[r2SCAN] K2Ti(OH)6 [R-3]: electronic permittivity = 3.00, lowest optical vibration = 105 cm⁻¹, highest vibration at Γ, with the longitudinal shift = 3564 cm⁻¹, largest principal refractive index = 1.78, largest principal Born charge of Ti = 5.29 e
[r2SCAN] Cu2SiSe3 [Cc]: electronic permittivity = 10.25